Formula & Space group & Case & Functional & Remark & Result \\
\hline
Al₃GaIn₂N₆ & P31m, No. 157 & - & DFT-LDA & - & harmonic mean of the directional hole effective masses 0.509 m0; maximum phonon frequency at Γ (simulation cell) 725.2 cm-1; alloy formation enthalpy from the P3m1 parent compounds GaAlN₂ and InAlN₂ -4.671 meV per atom \\
Ga₃InAl₂P₆ & Cm, No. 8 & - & DFT (PBE) & - & harmonic mean of the directional hole effective masses 0.273 m0 \\
ReNa₂I₆ & R3̄, No. 148 & - & DFT (PBE) & - & harmonic mean of the directional hole effective masses 2.079 m0; largest on-site spin moment 2.703 Bohr magnetons \\
BiSb₃Se₂Te₄ & Pm, No. 6 & 2D sheet, 1 monolayer & PBE+D3(BJ) & doubtful & harmonic mean of the directional hole effective masses 0.235 m0 \\
Mg4ZnO5 & Immm & - & RPBE & doubtful & harmonic mean of the directional hole effective masses 2.198 m0 \\
BiMnSbTe₄ & R3m, No. 160 & - & DFT (r2SCAN) & doubtful: the gap is so narrow that the bands may be inverted & harmonic mean of the directional hole effective masses 0.059 m0 \\
ordered Ba₀.₅Sr₀.₅Zr₀.₅Ti₀.₅O₃ & F4̄3m, No. 216 & - & rSCAN & - & harmonic mean of the directional hole effective masses 1.234 m0 \\
ZrHf₂GeSi₂N₈ & C2, No. 5 & - & DFT (PBEsol) & doubtful & harmonic mean of the directional hole effective masses 1.348 m0 \\
InGaAl4N6 & Cm & - & PBE+D3(BJ) & doubtful & harmonic mean of the directional hole effective masses 0.769 m0 \\
ordered Sc₀.₄In₀.₂Ga₀.₄N & Imm2, No. 44 & - & DFT (PBEsol) & doubtful & harmonic mean of the directional hole effective masses 0.515 m0 \\
ordered ZnSn₀.₅Ge₀.₅N₂ & Pc, No. 7 & - & PBE+D3 & - & harmonic mean of the directional hole effective masses 0.389 m0 \\
Hg₃AsSe₃SI & P6₃mc, No. 186 & 2D sheet, 2L & r²SCAN+D3(BJ) & - & harmonic mean of the directional hole effective masses 0.506 m0 \\
Ca₄F₆BrCl & Pm, No. 6 & - & DFT (PBEsol) & doubtful & harmonic mean of the directional hole effective masses 1.423 m0 \\
Sn₃S₂Se₄ & - & 2D sheet & DFT (PBE) & - & harmonic mean of the directional hole effective masses 0.413 m0 \\
Ti2GeO6 & C222 & - & revPBE & doubtful & harmonic mean of the directional hole effective masses 2.375 m0 \\
HfBaTe₃ & Pnma, No. 62 & - & DFT (PBE) & doubtful: the gap is so narrow that the bands may be inverted & harmonic mean of the directional hole effective masses 0.154 m0 \\
Pb5S4Se & R-3m & - & DFT (r2SCAN) & doubtful & harmonic mean of the directional hole effective masses 0.129 m0 \\
2H-WS2 & P63/mmc & sheet, 1 layer & rev-vdW-DF2 & - & harmonic mean of the directional hole effective masses 0.424 m0 \\
ordered Hf₀.₅Zr₀.₅O₂ & I4₁/a, No. 88 & - & optB88-vdW & doubtful & harmonic mean of the directional hole effective masses 1.565 m0 \\
Ca₆As₃BrCl₂ & P31m, No. 157 & - & MS2 & doubtful & harmonic mean of the directional hole effective masses 1.028 m0 \\
Hf₅GeN₈ & R3̄m, No. 166 & - & DFT (r2SCAN) & - & harmonic mean of the directional hole effective masses 0.626 m0; alloy formation enthalpy from the Fd3̄m parent compounds Ge₃N₄ and Hf₃N₄ 107.8 meV per atom \\
VHf₃O₈ & Cm, No. 8 & - & DFT (PBE) & doubtful & harmonic mean of the directional hole effective masses 7.593 m0 \\
magnesium cobalt sulfide (MgCo₂S₄) & Fd3̄m, No. 227 & - & DFT (PBEsol) & - & harmonic mean of the directional hole effective masses 1.561 m0 \\
LuAP (LuAlO₃) & R3c, No. 161 & - & DFT (PBE) & doubtful & harmonic mean of the directional hole effective masses 1.750 m0 \\